compound & symmetry & system & method & remark & calculated band gap [eV] \\
\hline
Cd0.938Rh0.062Se & P6_3mc & chemically disordered alloy & HSE06 & - & 1.02 \\
Sr2Au3Si & Pmm2 & - & r²SCAN & - & 0.00 \\
Sr3CoIrO6 & R-3c & - & r²SCAN & - & 0.32 \\
LaCu0.125Al0.875O3 & R-3c & chemically disordered alloy & HSE06 & - & 2.73 \\
La0.762Nd0.238AlO3 & Pm-3m & chemically disordered alloy & HSE06 & 4f levels left out & 4.86 \\
Sc2SiS & Cmcm & - & r²SCAN & - & 0.00 \\
Ba3Bi0.5Sb0.5N & P63/mmc & random alloy & HSE06 & - & 1.42 \\
CuGaTe1.792Se0.208 & I-42d & chemically disordered alloy & HSE06 & - & 1.31 \\
HgSe0.381Te0.619 & P3_221 & chemically disordered alloy & HSE06 & - & 1.12 \\
D024 TiPt3 & - & - & r²SCAN & - & 0.00 \\
Bi2O2.833S0.167 & P2_1/c & chemically disordered alloy & HSE06 & - & 3.17 \\
Cu2CdSi0.375Ge0.625S4 & Pmn2_1 & chemically disordered alloy & HSE06 & - & 1.89 \\
Zn3Mo2O9 & P2_1/m & - & r²SCAN & - & 3.27 \\
CuIn0.5Sc0.5O2 & R-3m & chemically disordered alloy & HSE06 & - & 2.65 \\
GdV0.5Ti0.5O3 & Pnma & chemically disordered alloy & HSE06 & - & 1.09 \\
Sn2SeS3 & Pm & - & r²SCAN+rVV10 & - & 1.33 \\